Calculated properties

a-InGaZnO (In:Ga:Zn = 4:2:3), O atom (bonded to 3 In; 3.91 Å from the defect) at an O vacancy holding two H (charge +2; as one H on metal and a hydroxyl; the missing O was bonded to 3 In; nearest metals In at 2.0 Å, In at 2.2 Å, In at 2.2 Å, Ga at 3.0 Å and Zn at 3.1 Å) | HSE06 on r²SCAN geometries (remark: such values missed their lab check; a learned potential made the glass) | ¹⁷O quadrupole coupling C_Q (eQV_zz/h) 6.54 MHz
N + Mo system (two neutral atoms in free space), μ < 0 if Mo is δ−, lowest-energy electronic solution found | scalar-relativistic r²SCAN | μ at 0.45 Å separation 0.34 D | μ at 0.5 Å separation -0.25 D | μ at 0.6 Å separation -0.74 D | μ at 0.7 Å separation 0.19 D | μ at 0.8 Å separation 0.49 D | μ at 0.9 Å separation -2.87 D
one Mn atom on free-standing monolayer 1H-MoSe2 with a vacancy of one Mo and all its six Se neighbours | RPBE on r²SCAN+rVV10 geometries (remark: the same calculation in r2SCAN+rVV10 missed its lab check; the empty opening is metastable) | transition-state energy for penetration relative to the free atom -4.07 eV | E_TS for penetration vs. adatom on the pristine sheet -3.90 eV
monoclinic (P21/c) ZrO2 with Ba on 3.12% of the cation sites and compensating vacancies on 1.56% of the O sites, clamped to the polar phase's (001) plane at +1% biaxial strain, in its own lowest orientation, one quasi-random Zr31BaO63 cell | PBEsol (remark: not checked against measurements) | mean static dielectric constant at fixed strain 21.9 | static permittivity normal to the film at fixed strain, with its long axis along the film's normal and its twofold axis in the film's plane 18.2 | mean optical dielectric constant 5.31 | smallest principal static relative permittivity, strain-clamped 17.8 | intermediate principal value of the clamped static dielectric tensor 23.9 | largest eigenvalue of the static dielectric tensor at fixed strain 24.0
Ga vacancy near the interface of Al2O3 on GaN(0001), 6.1-Å depth in GaN relative to interface 1, (0001) (Ga-polar) GaN face adjoining Al2O3, bonded to 4 N atoms | HSE06 (remark: one site in one model; a broken-symmetry spin state) | total spin magnetisation in charge state +1 0.00 μ_B | minimum N–N distance across the vacancy (q = +1) 3.59 Å | largest local magnetic moment by Hirshfeld analysis, on N, charge state +1 0.76 μ_B
otherwise H-passivated Si(001)-2×1 surface, reaction CH3* + H* → CH4(g) (recombinative desorption) at neighbouring atoms of two dimers in one row (Si-CH3 and Ge-H), 2.36 nm² simulation cell | transition-state theory on HSE06-D3(BJ)//r²SCAN+rVV10 with a CCSD(T) cluster correction (remark: r2SCAN+rVV10 missed its lab check on barriers; a state with two lone dangling bonds may have a lower, spin-polarized form) | log k (base 10, s⁻¹), 400 °C -9.3 | log k (base 10, s⁻¹), 600 °C -4.1 | log k (base 10, s⁻¹), 800 °C -0.9 | log k (base 10, s⁻¹), 1000 °C 1.4
the aqueous cleavage of the Si-N bond of Si(NH2)2F-NHSiH3 (a cluster model of silicon nitride) by H3PO4, 2 further explicit waters, etchant at 1 mol/L, associative path | ωB97M-V/SMD//B3LYP-D4 (remark: this method missed its lab check) | G_rel of the 3rd intermediate (adduct, T = 25 °C, zero at isolated reactants) -63.7 kJ mol⁻¹ | Gibbs free energy of the fourth intermediate (adduct) relative to the separated reactants at 25 °C -62.7 kJ mol⁻¹ | free-energy difference at 25 °C (fifth intermediate, an adduct, minus separated reactants) -88.8 kJ mol⁻¹ | TS6 Gibbs energy vs. free reactants (Si-N bond rupture, 25 °C) -69.9 kJ mol⁻¹ | Gibbs energy ΔG of the post-reactive complex relative to the reactants at infinite separation (25 °C) -86.2 kJ mol⁻¹
single Li atom on freestanding pristine monolayer 1T-TiS2, adsorption geometry, 48-atom sheet under periodic boundary conditions | r²SCAN+rVV10 | Φ (atom side) 5.15 eV
polar orthorhombic (Pca21) Hf0.25Zr0.75O2 with uncompensated vacancies on 4.69% of the O sites, stress-free, one quasi-random Zr24Hf8O61 cell, uniform polarization reversal through the tetragonal structure | r²SCAN+rVV10 (remark: not checked against measurements) | energy barrier for polarization reversal 51.5 meV per formula unit | energy of the switched state relative to the initial state, with the dopant sites unchanged 0.5 meV per formula unit | half the switched polarization along c 56.7 μC cm⁻²
monoclinic HfO2(010) between W(110) electrodes, Hf atom (bonded to 4 O at 2.03 to 2.17 Å and 3 W at 3.03 to 3.61 Å; 3.0 Å into the monoclinic HfO2(010) from the electrode's outer plane) in a stack | LAK ΔSCF on r²SCAN geometries (remark: atoms' shifts narrowly missed their lab check; one small model of the interface; a final state screened by an electron from the metal, up to 1 eV under the poorly screened one; the oxide's binding energies are probably too high) | shift in Hf 4f core-electron binding energy (CEBE) on going from HfF4 gas (vacuum-level zero) to the solid (Fermi-level zero) -9.00 eV
gas-phase dissociation RuCpH → RuH + Cp | r²SCAN-D4//ωB97X-D3(BJ) (remark: not checked against measurements) | BDE at 0 K 3.66 eV
the transition state of the gas-phase silylation Ti(N(CH3)2)4 + Si2H6 → Ti(N(CH3)2)3(SiH3) + SiH3N(CH3)2, singlet path | ωB97X-D3(BJ) | d(Si–N) of the forming bond 1.85 Å | Mayer bond order (MBO) of the Si–N bond being formed 0.74
the gas-phase reaction BCl3(py) → BCl3 + pyridine, py: pyridine | a collision-limit estimate on r²SCAN-D4//PBE0-D3(BJ) (remark: not checked against measurements) | upper bound on log10(k∞/s⁻¹) at 200 °C 6.6 | upper bound on log10(k∞/s⁻¹) at 300 °C 8.6 | upper bound on log10(k∞/s⁻¹) at 400 °C 10.1
TiN(111), with a full layer of NH in the places of the next N, reaction N-H* + Hf(NMe2)4 → N-Hf(NMe2)3* + HNMe2 (first ligand exchange), 0.93 nm² simulation cell | transition-state theory on rev-vdW-DF2//r²SCAN+rVV10 (remark: r2SCAN+rVV10 missed its lab check on barriers; crowded by its periodic images) | log10 of the rate constant in s⁻¹ from the adsorbed state at 100 °C 3.6 | log10 of the rate constant in s⁻¹ from the adsorbed state at 200 °C 5.6 | log10 of the rate constant in s⁻¹ from the adsorbed state at 300 °C 6.8 | log10 of the rate constant in s⁻¹ from the adsorbed state at 400 °C 7.7
indium gallium zinc oxide in P2/m, gallium-site vacancy, cation-ordered structure, total magnetic moment 1 μB for q = 0 and 0 μB for q = -1 | DD-r²SCAN (remark: one charge is never the lowest (negative U); the same atoms are lower as another defect; such values missed their lab check) | vertical optical ionization energy, electron to the conduction band, initial charge state -1 3.13 eV | vertical photoluminescence energy for hole capture at charge -1 0.95 eV | vertical hole photoionization energy of the defect in charge state 0 4.07 eV
bare Mo(110), reaction Mo(cht)(CO)3 → Mo(cht)(CO)2* + CO* (Mo(cht)(CO)3 = tricarbonyl(cycloheptatriene)molybdenum) at a full inhibitor layer of acetylacetone (enol) (bound by Hacac → C5H7O2* + ½ H2; 3.3 per nm²), less one molecule per cell,, 1.54 nm² cell, gas at 10 Pa | transition-state theory on r²SCAN+rVV10 (remark: not checked against measurements; a higher saddle may lie on the way; a spectator ligand has slipped on or left its metal; no saddle was found; the product can fall back, so it assumes a further step that takes 1 s; the products lie above the transition state; with estimated vibrations) | log10 of the net rate per site in s⁻¹ at 150 °C, ignoring competing reactions -4.9 | log10 of the net rate per site in s⁻¹ at 250 °C, ignoring competing reactions -4.5 | log10 of the net rate per site in s⁻¹ at 350 °C, ignoring competing reactions -6.3
monoclinic P21/c Hf0.5Zr0.5O2 doped with 6.25% Te on the cation sites, unstressed, disorder represented by a single Hf15Zr15Te2O64 quasirandom cell | LDA | mean static dielectric constant at fixed strain 19.8 | smallest principal static relative permittivity, strain-clamped 16.7 | intermediate principal value of the clamped static dielectric tensor 20.9 | largest eigenvalue of the static dielectric tensor at fixed strain 21.8
aqueous [Ni(C4H13N3)(H2O)3]²⁺, octahedral, triplet, ligand bound by 3 amine N; ligand, in any protonation state: diethylenetriamine | B3LYP-D4/C-PCM with no outer waters | highest ν_harm 3828 1/cm
(0001) face of ruthenium with 25% of its hcp hollows filled by oxygen in a 2×2 superstructure, O atom (in C7H5O2Ru; bonded to C, and to Ru of the surface; one of 2 alike) of reacted RuCpEt(CO)2 (split into C7H5O2Ru (on Ru) and C2H5 (on Ru)), θ = 0.99 nm⁻² | RPBE ΔSCF on r²SCAN+rVV10 geometries (remark: not checked against measurements; other products may be lower) | core-level O 1s binding-energy shift (relative to O bonded to C in gaseous RuCpEt(CO)2, after adding the adsorbate-free surface's work function) -2.47 eV
boron nitride in F-43m, intrinsic stacking fault (ISF) on (111), compressed by 3% perpendicular to the plane, with the work term for that constant stress included, periodic images 47 Å apart | TASK on r²SCAN geometries (remark: not checked against measurements) | calculated reference band gap, defect-free bulk 5.297 eV
gas-phase reaction HfCl3(O2CH) → HfHCl3 + CO2 | PBE0-D3(BJ) (remark: not checked against measurements; the saddle lies below the separated products) | single-step enthalpy barrier at 298 K 171.0 kJ mol⁻¹ | entropy of activation at 298 K and 1 bar (one step) -2 J/(mol K)
monoclinic HfO2, space group P21/c, fully relaxed cell | r²SCAN | mean static dielectric constant at fixed strain 17.6 | smallest principal static relative permittivity, strain-clamped 14.6 | intermediate principal value of the clamped static dielectric tensor 18.3 | largest eigenvalue of the static dielectric tensor at fixed strain 20.1
CH2F⁻ + CH2F channel of DEA to gaseous CH2FCH2F, parent molecule: 1,2-difluoroethane | ωB97M-V//ωB97X-D3(BJ) (remark: not checked against measurements) | reaction threshold energy from thermochemistry at 0 K 3.71 eV
elemental tantalum in Im-3m, neutral vacancy | RPBE on r²SCAN geometries (remark: not checked against measurements) | formation energy 2.95 eV